First-principles data

## gaseous SiCl3(NHtBu), name: (tert-butylamino)trichlorosilane
ωB97X-D3(BJ) results
q_Hirshfeld(Si): 0.38 e
partial charge per Cl atom (Hirshfeld): -0.12 e
Hirshfeld charge on the tert-butylamido ligand: -0.04 e

## Al on Hf's site in a stack of monoclinic HfO2(001) between TiN(111) electrodes, 3.1 Å from the electrode's outer plane at interface 1, in the monoclinic HfO2, at a site bonded to 6 O, 6.3×10¹³ per cm²
GGA-PBEsol results
remark: one site in one model; not checked against measurements
ΔHf at the electrode Fermi level vs. fcc Al and hcp Hf: 1.19 eV